Simulation summary

Fe4TiMg (F-43m, No. 216), neutral titanium vacancy defect (VTi), 24 atoms per supercell, pure elements as reference by r²SCAN (remark: doubtful) → ΔE_f 3.39 eV
Al3GaIn2As6 (P3m1, No. 156), neutral interstitial arsenic (As_i), 36 atoms per supercell, pure elements as reference by mBEEF (remark: doubtful: it includes the strain energy of another functional's geometry) → ΔE_f 3.17 eV
FeTlNa2O4 (P2/m, No. 10), neutral oxygen vacancy defect (VO) (6-fold site), 32 atoms per supercell, pure elements as reference by HSE → ΔE_f 2.52 eV
Cu2BaP2 (P4/nmm, No. 129), neutral hydrogen in an interstitial position (H_i), 30 atoms per supercell, pure elements as reference by PET-OMat-S (machine-learned potential) → ΔE_f 0.13 eV
ZnIr5W4 (P4/mmm, No. 123), neutral iridium vacancy defect (VIr) (site 2 of 3), 40 atoms per supercell, pure elements as reference by GGA-PBEsol → ΔE_f 4.01 eV
MnCaSrO4 (I4mm, No. 107), neutral strontium vacancy defect (VSr), 28 atoms per supercell, pure elements as reference by GGA-PBEsol → ΔE_f 7.95 eV
RhMg2Sr (R3m, No. 160), neutral rhodium vacancy defect (VRh), 32 atoms per supercell, pure elements as reference by GGA-PBEsol → ΔE_f 1.03 eV
GaBAsSb (Pmm2, No. 25), neutral gallium-on-antimony antisite defect (GaSb), 32 atoms per supercell, pure elements as reference by GAM (remark: doubtful: it includes the strain energy of another functional's geometry) → ΔE_f -0.41 eV